Computed values

- europium palladium germanide (EuPdGe3) (I4mm): GGA-PBEsol lowest zone-center optical phonon frequency (negative if imaginary) 82.44 cm⁻¹
- Pd-In compound Pd3In (Pm-3m), under uniaxial strain of -1% in the [001] direction: r2SCAN meta-GGA ρ 11.28 g cm⁻³, average nearest-neighbour interatomic distance 2.820 Å, min. In–1NN distance 2.820 Å, longest In bond length in the first coordination shell 2.841 Å, average Poisson strain 0.458 %
- magnesium hafnium oxide (MgHfO3) (R32): PET-OMAD-S (machine-learned potential) elastic tensor component C44 91.01 GPa, Poisson's ratio (Hill) 0.258, longitudinal sound velocity vl (polycrystalline) 6.444 km s⁻¹, aggregate shear-wave velocity VS 3.682 km s⁻¹, Debye temperature from elastic constants 530.6 K
- Pb2SSe (C2/m): r2SCAN meta-GGA (remark: doubtful) effective mass of electrons 0.16 m₀